First-principles data

tetragonal cesium rhenium fluoride Cs3ReF8 [#139] by a test of r2SCAN's magnetic order (no splitting calculated) (remark: not an altermagnet) -> HSE06 mean altermagnetic band splitting 0.000 eV
monoclinic iron vanadium oxide Fe2V2O7 [#15] by hybrid DFT (HSE06) -> HSE06 mean altermagnetic band splitting 0.011 eV
tetragonal manganese selenide MnSe [#129] by a test of r2SCAN's magnetic order (no splitting calculated) (remark: not an altermagnet) -> HSE06 mean altermagnetic band splitting 0.000 eV
Ba4Mn2TaSbO11F [I41md] by hybrid DFT (HSE06) -> HSE06 mean altermagnetic band splitting 0.236 eV
monoclinic sodium strontium ruthenium oxide NaSr4Ru3O12 [#14] by a test of r2SCAN's magnetic order (no splitting calculated) -> HSE06 mean altermagnetic band splitting 0.000 eV
monoclinic MnTiO3F [#9] by a test of r2SCAN+U's magnetic order (no splitting calculated) (remark: not an altermagnet) -> HSE06 mean altermagnetic band splitting 0.000 eV
kröhnkite-type Na2Mn(SO4)2·2H2O by a test of r2SCAN+U's magnetic order (no splitting calculated) -> HSE06 mean altermagnetic band splitting 0.000 eV
DyV8O12 [C2/c] by a test of r2SCAN+U's magnetic order (no splitting calculated) -> HSE06 mean altermagnetic band splitting 0.000 eV
lithiated spinel LiMnO2 by a study of an altermagnet's splitting in HSE06 (with r2SCAN+U's k-mesh correction) (remark: from a coarse k-mesh) -> HSE06 mean altermagnetic band splitting 0.078 eV
monoclinic NiFeHTeO6 [#7] by a test of r2SCAN+U's magnetic order (no splitting calculated) (remark: not an altermagnet) -> HSE06 mean altermagnetic band splitting 0.000 eV
tetragonal iron molybdenum oxide FeMoO4 [#109] by hybrid DFT (HSE06) -> HSE06 mean altermagnetic band splitting 0.132 eV
BiMoO3 [R3c] by hybrid DFT (HSE06) -> HSE06 mean altermagnetic band splitting 0.037 eV
monoclinic K3TiMn2Sb3Te [#8] by hybrid DFT (HSE06) -> HSE06 mean altermagnetic band splitting 0.203 eV
Cu3Be2O5 [P-4m2] by a study of an altermagnet's splitting in HSE06 (with r2SCAN+U's k-mesh correction) (remark: from a coarse k-mesh) -> HSE06 mean altermagnetic band splitting 0.135 eV
orthorhombic manganese oxide MnO2 [#60] by a study of an altermagnet's splitting in HSE06 (with r2SCAN+U's k-mesh correction) (remark: from a coarse k-mesh) -> HSE06 mean altermagnetic band splitting 0.057 eV
tetragonal BaCu2(BO3)2 [#121] by hybrid DFT (HSE06) -> HSE06 mean altermagnetic band splitting 0.007 eV
CaCu3O4 [Pm-3n] by a test of r2SCAN+U's magnetic order (no splitting calculated) (remark: not an altermagnet) -> HSE06 mean altermagnetic band splitting 0.000 eV
PrFeO3 [Pnma] by a study of an altermagnet's splitting in HSE06 (with r2SCAN+U's k-mesh correction) (remark: from a coarse k-mesh) -> HSE06 mean altermagnetic band splitting 0.011 eV
tetragonal tantalum technetium oxide TaTcO4 [#109] by hybrid DFT (HSE06) -> HSE06 mean altermagnetic band splitting 0.210 eV
monoclinic yttrium copper oxide YCu2O4 [#15] by hybrid DFT (HSE06) -> HSE06 mean altermagnetic band splitting 0.034 eV
tetragonal lithium vanadium oxide Li2V3O5 [#76] by a study of an altermagnet's splitting in HSE06 (with r2SCAN+U's k-mesh correction) (remark: from a coarse k-mesh) -> HSE06 mean altermagnetic band splitting 0.019 eV
monoclinic silver cobalt fluoride AgCoF5 [#15] by a study of an altermagnet's splitting in HSE06 (with r2SCAN+U's k-mesh correction) (remark: from a coarse k-mesh) -> HSE06 mean altermagnetic band splitting 0.022 eV
orthorhombic VAsO3 [#62] by a test of r2SCAN+U's magnetic order (no splitting calculated) -> HSE06 mean altermagnetic band splitting 0.000 eV
CuFeVO5 [Pnma] by a test of r2SCAN's magnetic order (no splitting calculated) (remark: not an altermagnet) -> HSE06 mean altermagnetic band splitting 0.000 eV